Computed values

Formula; Space group; Case; Method; Remark; Result
Cu3SbTe4; Pmn21; -; GGA-PBEsol; -; density of states within about 0.4 eV of the Fermi level 0.430 states/eV per atom
NbIrNiZn; I-4m2, #119; -; vdW-DF; doubtful: the average over energy may be far from the value at the Fermi level itself, and can even change the other way; density of states within about 0.4 eV of the Fermi level 0.627 states/eV per atom
TiB2; P-3m1, #164; Zr dopant on a Ti site, 1/18 substitution; HISS; -; density of states within about 0.4 eV of the Fermi level 0.101 states/eV per atom
Fe4Pt3Ni; P4/mmm; -; GGA-PBEsol; -; "density of states within about 0.4 eV of the Fermi level 0.821 states/eV per atom; spin polarisation near the Fermi level -38.16 %; largest spin moment on one atom 2.865 μB"
BaNi3Zn2; P6/mmm; neutral Ni-on-Zn antisite, 36-atom cell; r²SCAN+rVV10; -; density of states within about 0.4 eV of the Fermi level 0.552 states/eV per atom
Cu2GeTe3; Cm, #8; Pd dopant on a Cu site, 1/10 substitution; r²SCAN; -; density of states within about 0.4 eV of the Fermi level 0.259 states/eV per atom
YHfNi2Al4; Amm2; -; GAM; -; density of states within about 0.4 eV of the Fermi level 0.390 states/eV per atom
TaV4Ni; Cmmm, #65; -; GGA-PBEsol; -; density of states within about 0.4 eV of the Fermi level 1.172 states/eV per atom
Ir3Ni5; Cmmm, #65; -; r²SCAN+rVV10; -; density of states within about 0.4 eV of the Fermi level 1.386 states/eV per atom
Mg2WRh3; P4/mmm; Au substituting for Rh (next to 8 Mg and 4 Rh), 1 in 12; GGA-PBEsol; -; density of states within about 0.4 eV of the Fermi level 0.591 states/eV per atom
BaSr; P63/mmc; neutral N interstitial, 36-atom cell; HSE; -; density of states within about 0.4 eV of the Fermi level 1.182 states/eV per atom
ScNi4Cu; F-43m, #216; -; GGA-PBEsol; -; density of states within about 0.4 eV of the Fermi level 0.969 states/eV per atom
SrZrPd2; P4/mmm, #123; neutral Pd vacancy, supercell of 32 atoms; r²SCAN; -; density of states within about 0.4 eV of the Fermi level 0.608 states/eV per atom
PtSSe; P-3m1; neutral Pt vacancy, 24-atom cell; r²SCAN+rVV10; -; density of states within about 0.4 eV of the Fermi level 0.230 states/eV per atom
Fe3Te8; R-3, #148; -; GGA-PBEsol; -; "density of states within about 0.4 eV of the Fermi level 0.710 states/eV per atom; spin polarisation near the Fermi level -24.87 %; largest spin moment on one atom 0.466 μB"
W2TiMoTe8; P1, #1; -; rVV10; -; density of states within about 0.4 eV of the Fermi level 0.503 states/eV per atom
SrCaAuSi3; Fmmm, #69; neutral Ca vacancy, supercell of 24 atoms; MS-B86bl; -; density of states within about 0.4 eV of the Fermi level 0.287 states/eV per atom
Ca2Pd9Sb4; P-3m1, #164; -; GGA-PBEsol; -; density of states within about 0.4 eV of the Fermi level 0.470 states/eV per atom
V3B3C; Cmcm, #63; -; r²SCAN+D3(BJ); -; density of states within about 0.4 eV of the Fermi level 0.388 states/eV per atom
Cu2HgGeSe3Te; Cm; Sb substituting for Ge, 1 in 4; HSE12s; -; density of states within about 0.4 eV of the Fermi level 0.090 states/eV per atom
NiCuAl; I4mm; neutral Cu vacancy, 27-atom cell; r²SCAN; -; density of states within about 0.4 eV of the Fermi level 0.463 states/eV per atom
WPt6Au; P4/mmm, #123; -; GGA-PBEsol; -; density of states within about 0.4 eV of the Fermi level 0.733 states/eV per atom
Ca6PdAu5; Cmmm, #65; -; r²SCAN; -; density of states within about 0.4 eV of the Fermi level 0.547 states/eV per atom
TiHf5C5N; P2/m, #10; neutral N interstitial, supercell of 24 atoms; r²SCAN; -; density of states within about 0.4 eV of the Fermi level 0.203 states/eV per atom
Pt2AgGa2; P4/mbm, #127; neutral Pt vacancy, supercell of 30 atoms; r²SCAN+SOC; -; density of states within about 0.4 eV of the Fermi level 0.244 states/eV per atom
Rh2PtCuAl8; C222; neutral Cu-on-Pt antisite, 48-atom cell; r²SCAN+rVV10; -; density of states within about 0.4 eV of the Fermi level 0.379 states/eV per atom
Au3In4Sb2; P3m1, #156; Ni dopant on an Au site (next to 7 In and 1 Sb), 1/12 substitution; GGA-PBEsol; -; density of states within about 0.4 eV of the Fermi level 0.361 states/eV per atom
C15 NbCo2; Fd-3m; Mo substituting for Nb, 1 in 8; GGA-PBEsol; -; density of states within about 0.4 eV of the Fermi level 1.552 states/eV per atom
ZrTiMoCu; F-43m, #216; -; BEEF-vdW; -; density of states within about 0.4 eV of the Fermi level 0.793 states/eV per atom
TaNb3V2C3; P3m1, #156; neutral C vacancy (next to 3 Ta and 3 V), supercell of 36 atoms; HSE; -; density of states within about 0.4 eV of the Fermi level 0.391 states/eV per atom
Zr2V3W; R-3m, #166; neutral Zr vacancy, supercell of 24 atoms; GGA-PBEsol; -; density of states within about 0.4 eV of the Fermi level 1.427 states/eV per atom
Fe3CoRh4As8; Cm, #8; -; GGA-PBEsol; -; "density of states within about 0.4 eV of the Fermi level 0.449 states/eV per atom; energy of mixing from CoRhAs2 and FeRhAs2 in the Pmn21 structure -6.445 meV/atom"